According to RPBE at r2SCAN's lattice, an interstitial H atom in theta-Al2O3 (Cs-symmetric defect, net charge -1) has a ⟨d(H–Al)⟩ over 2 Al neighbors of the defect H of 1.617 Å.